Mg2Ti3O8 (space group C2/m), (100) surface, 14.6 Å film by PBEsol (remark: doubtful: it includes the strain energy of another functional's geometry) -> surface energy 0.7 J/m^2
Ti3Se4 (space group P63/m), (0001) surface, 8.9 Å film by LDA (remark: doubtful: it includes the strain energy of another functional's geometry) -> surface energy 1.1 J/m^2
NaCl-type MgSe, (110) facet, 5.8 Å film by WC (remark: doubtful: it includes the strain energy of another functional's geometry) -> surface energy 0.9 J/m^2
AgLiCl2 (space group R-3m), (10-10) surface, 6.4 Å film by r2SCAN -> surface energy 0.3 J/m^2